Calculated properties

Within r²SCAN, YPd2Cd [Fm-3m] is found to have a shear modulus of 26 GPa and a Young's modulus of 72 GPa.
Within r²SCAN, CaCeO3 [Pnma] is found to have a shear modulus of 54 GPa and a Young's modulus of 142 GPa.
When MoSi2 (I4/mmm) is measured, the shear modulus is 162.9 GPa (tetragonal, 298 K, about 95% dense, 5.966 g/cc) and the Young's modulus is 407 GPa. alpha-MoSi2 [I4/mmm] was studied in GGA-PBE, where its shear modulus equals 180.2 GPa and its Young's modulus equals 418 GPa.